Simulation summary

- monoclinic HgZn$_3$Cd$_6$Se$_2$Te$_8$ in Pm: PBEsol+D3(BJ) (remark: doubtful: it includes the strain energy of another functional's geometry) energy of mixing from Cd3Hg2SeTe4 and Cd3Zn2SeTe4 in the R3m structure 0.382 meV/atom